Computed values

- Ba2MgAs2 in Cmc21: HSE06 + spin-orbit coupling intrinsic a-axis conductivity per unit relaxation time (σa/τ) at T = 600 K 9.4e-06 ×10¹⁸ per Ω m s, relaxation-time-normalized electrical conductivity of the undoped crystal parallel to the b axis at 600 K 2.3e-06 ×10¹⁸ per Ω m s, undoped electrical conductivity over relaxation time along the c axis at 600 K 3.3e-06 ×10¹⁸ per Ω m s
- La3BiO3 in No. 12: r2SCAN + spin-orbit coupling (remark: The undoped crystal's own electrons and holes change the coefficient by 10 μV/K or more up to 10¹⁸ per cm³ at 600 K and up to 10¹⁹ at 900 K, and the second set's often at heavier doping and lower temperature too. Those values hang on the gap, and on giving electrons and holes the same relaxation time. r2SCAN usually makes a gap too narrow) undoped σ/τ along the least conducting axis at room temperature 2.4e-06 ×10¹⁸ per Ω m s
- Bi3AsS6 in No. 36: HSE06 + spin-orbit coupling intrinsic σ/τ at 600 K 2.6e-05 ×10¹⁸ per Ω m s
- Sr2Zn2Sb2O in P63/mmc: r2SCAN + spin-orbit coupling (remark: The undoped crystal's own electrons and holes change the coefficient by 10 μV/K or more up to 10¹⁸ per cm³ at 900 K, and the second set's often at heavier doping and lower temperature too. Those values hang on the gap, and on giving electrons and holes the same relaxation time. r2SCAN usually makes a gap too narrow. HSE06 gives these bands a gap of 0.94 eV) undoped electrical conductivity over relaxation time along the c axis at 600 K 0.0014 ×10¹⁸ per Ω m s
- WMoS4 in No. 187: HSE06 + spin-orbit coupling intrinsic σ/τ at 600 K 1.5e-05 ×10¹⁸ per Ω m s
- Ca4N2S in Cmcm: HSE06 + spin-orbit coupling intrinsic a-axis conductivity per unit relaxation time (σa/τ) at T = 900 K 6.4e-05 ×10¹⁸ per Ω m s, relaxation-time-normalized electrical conductivity of the undoped crystal parallel to the b axis at 900 K 4.3e-05 ×10¹⁸ per Ω m s, undoped electrical conductivity over relaxation time along the c axis at 900 K 3.3e-05 ×10¹⁸ per Ω m s
- BaNi2S4 in No. 11: HSE06 + spin-orbit coupling intrinsic σ/τ at 900 K 5.2e-05 ×10¹⁸ per Ω m s
- MgPdTeO6 in P-31c: r2SCAN + spin-orbit coupling intrinsic a-axis conductivity per unit relaxation time (σa/τ) at T = 900 K 5.4e-05 ×10¹⁸ per Ω m s, undoped electrical conductivity over relaxation time along the c axis at 900 K 6.3e-05 ×10¹⁸ per Ω m s
- γ′-GaSe: r2SCAN + spin-orbit coupling intrinsic a-axis conductivity per unit relaxation time (σa/τ) at T = 600 K 9.8e-06 ×10¹⁸ per Ω m s, undoped electrical conductivity over relaxation time along the c axis at 600 K 1.8e-05 ×10¹⁸ per Ω m s
- FeAs4 in No. 12: HSE06 + spin-orbit coupling intrinsic σ/τ at room temperature 4.9e-06 ×10¹⁸ per Ω m s
- SrVAsO6 in No. 163: r2SCAN + spin-orbit coupling (remark: The holes are so heavy that they may hop rather than move in bands, which the calculation assumes) intrinsic a-axis conductivity per unit relaxation time (σa/τ) at T = 900 K 0.00012 ×10¹⁸ per Ω m s
- BaAsS2 in No. 14: HSE06 + spin-orbit coupling intrinsic σ/τ at 900 K 5.7e-05 ×10¹⁸ per Ω m s
- Hf2TiS6 in No. 12: r2SCAN + spin-orbit coupling (remark: The undoped crystal's own electrons and holes change the coefficient by 10 μV/K or more up to 10¹⁸ per cm³ at 600 K and up to 10¹⁹ at 900 K, and the second set's often at heavier doping and lower temperature too. Those values hang on the gap, and on giving electrons and holes the same relaxation time. r2SCAN usually makes a gap too narrow. HSE06 gives these bands a gap of 1.28 eV) intrinsic σ/τ at room temperature 8.2e-06 ×10¹⁸ per Ω m s
- AsTeSe2 in No. 1: HSE06 + spin-orbit coupling intrinsic σ/τ at 600 K 1.2e-05 ×10¹⁸ per Ω m s
- CaSb4Te7 in No. 164: HSE06 + spin-orbit coupling undoped electrical conductivity over relaxation time along the c axis at room temperature 0.0033 ×10¹⁸ per Ω m s, undoped electrical conductivity over relaxation time along the c axis at 600 K 0.037 ×10¹⁸ per Ω m s
- K5AuAs2 in No. 194: HSE06 + spin-orbit coupling intrinsic a-axis conductivity per unit relaxation time (σa/τ) at T = 600 K 0.00056 ×10¹⁸ per Ω m s, intrinsic a-axis conductivity per unit relaxation time (σa/τ) at T = 900 K 0.024 ×10¹⁸ per Ω m s, undoped electrical conductivity over relaxation time along the c axis at 600 K 0.00082 ×10¹⁸ per Ω m s, undoped electrical conductivity over relaxation time along the c axis at 900 K 0.037 ×10¹⁸ per Ω m s
- Rh2WO6 in No. 136: HSE06 + spin-orbit coupling intrinsic σ/τ at 600 K 8.5e-05 ×10¹⁸ per Ω m s
- Ag2ZnIn2S5 in No. 8: r2SCAN + spin-orbit coupling (remark: The undoped crystal's own electrons and holes change the coefficient by 10 μV/K or more up to 10¹⁸ per cm³ at 600 K and up to 10¹⁹ at 900 K, and the second set's often at heavier doping and lower temperature too. Those values, of which some even have their sign reversed, hang on the gap, and on giving electrons and holes the same relaxation time. r2SCAN usually makes a gap too narrow. HSE06 gives these bands a gap of 1.25 eV) largest principal value of the undoped σ/τ tensor at room temperature 2.4e-05 ×10¹⁸ per Ω m s, σ/τ (no doping, second principal direction, T = 300 K) 1.6e-05 ×10¹⁸ per Ω m s, undoped σ/τ along the least conducting axis at room temperature 1.5e-05 ×10¹⁸ per Ω m s
- SrCaZnAsP in No. 36: HSE06 + spin-orbit coupling intrinsic a-axis conductivity per unit relaxation time (σa/τ) at T = 600 K 9.5e-06 ×10¹⁸ per Ω m s, relaxation-time-normalized electrical conductivity of the undoped crystal parallel to the b axis at 600 K 2.4e-06 ×10¹⁸ per Ω m s, undoped electrical conductivity over relaxation time along the c axis at 600 K 3.8e-06 ×10¹⁸ per Ω m s
- PtP2O7 in No. 14: r2SCAN + spin-orbit coupling largest principal value of the undoped σ/τ tensor at 900 K 6.5e-05 ×10¹⁸ per Ω m s, σ/τ (no doping, second principal direction, T = 900 K) 4.5e-05 ×10¹⁸ per Ω m s
- beta-HfNBr: r2SCAN + spin-orbit coupling intrinsic σ/τ at 900 K 2e-05 ×10¹⁸ per Ω m s
- 2H-AgGaO2 in No. 194: r2SCAN + spin-orbit coupling (remark: The undoped crystal's own electrons and holes change the coefficient by 10 μV/K or more up to 10¹⁸ per cm³ at 900 K, and the second set's often at heavier doping and lower temperature too. Those values hang on the gap, and on giving electrons and holes the same relaxation time. r2SCAN usually makes a gap too narrow. HSE06 gives these bands a gap of 2.05 eV) intrinsic σ/τ at 600 K 0.00026 ×10¹⁸ per Ω m s
- PbO in Pnma: r2SCAN + spin-orbit coupling intrinsic σ/τ at 900 K 5.3e-05 ×10¹⁸ per Ω m s
- Ba2ZnHfS5 in No. 36: r2SCAN + spin-orbit coupling (remark: The undoped crystal's own electrons and holes change the coefficient by 10 μV/K or more up to 10¹⁸ per cm³ at 900 K, and the second set's often at heavier doping and lower temperature too. Those values hang on the gap, and on giving electrons and holes the same relaxation time. r2SCAN usually makes a gap too narrow. HSE06 gives these bands a gap of 1.90 eV) intrinsic σ/τ at 600 K 1.4e-05 ×10¹⁸ per Ω m s